Within GAM, Pd₂YGe₂ (space group I4/mmm) ([100] axis strained uniaxially by +1%) (remark: without LO-TO splitting) is found to have a highest zone-center phonon frequency of 261 cm⁻¹.
Cu₂Mo₃ (space group I4/mmm) was studied in HSE (remark: without LO-TO splitting), where its highest zone-center phonon frequency equals 261 cm⁻¹.
LiBC4As4 (space group P-43m) was studied in PET-OMat-S (machine-learned potential) (remark: without LO-TO splitting), where its highest zone-center phonon frequency equals 1272 cm⁻¹.
Within r²SCAN, CuZrGe₂ (space group P4/nmm) (remark: without LO-TO splitting) is found to have a highest zone-center phonon frequency of 246 cm⁻¹.
Ca2InO3F (space group P4/nmm) was studied in r²SCAN (remark: without LO-TO splitting), where its highest zone-center phonon frequency equals 702 cm⁻¹.
CoFeSrP₂ (space group I4̄m2) was studied in GGA-PBEsol (remark: without LO-TO splitting), where its highest zone-center phonon frequency equals 418 cm⁻¹.
As measured, unstrained GaSe (ε, P-6m2) has a highest zone-centre phonon of 308 cm⁻¹ (298 K, A1' mode, Raman). delta-GaSe (uniaxial [11̄00] strain of +2%, laterally clamped) was studied in r2SCAN+D3(BJ) (remark: without LO-TO splitting), where its highest zone-center phonon frequency equals 306 cm⁻¹.
Within PET-OMat-S (machine-learned potential), BeHgCd₂S₄ (space group Pmm2) (remark: without LO-TO splitting) is found to have a highest zone-center phonon frequency of 504 cm⁻¹.
Within GFN1-xTB (tight binding), 4H-Ag (uniaxial [112̄0] strain of +2.4%, laterally clamped) (remark: without LO-TO splitting) is found to have a highest zone-center phonon frequency of 157 cm⁻¹.
In₃PtLa (space group I4mm) was studied in BEEF-vdW (remark: without LO-TO splitting), where its highest zone-center phonon frequency equals 177 cm⁻¹.
Cu₂SiO₃ (space group Cmc2₁) (biaxially strained by +0.8% in the (100) plane) was studied in PET-MAD-S 1.6+D3(BJ) (machine-learned potential) (remark: without LO-TO splitting), where its highest zone-center phonon frequency equals 1155 cm⁻¹.
Nb₄C₂SeSTe₂ (space group Cm) (biaxially strained by +1% in the (100) plane) was studied in r2SCAN+D3(BJ) (remark: without LO-TO splitting), where its highest zone-center phonon frequency equals 579 cm⁻¹.
Within vdW-DF, V₂MoS₆ (space group R3̄) (remark: without LO-TO splitting) is found to have a highest zone-center phonon frequency of 397 cm⁻¹.
Mg₃AuPt₂ (space group P4/mmm) (at 3 gigapascals) was studied in HSE (remark: without LO-TO splitting), where its highest zone-center phonon frequency equals 327 cm⁻¹.
Zn₃SSe₂ (space group I4̄m2) was studied in LDA (remark: without LO-TO splitting), where its highest zone-center phonon frequency equals 308 cm⁻¹.
GaGe2Bi (space group I-42d) was studied in PET-OMat-S (machine-learned potential) (remark: without LO-TO splitting), where its highest zone-center phonon frequency equals 246 cm⁻¹.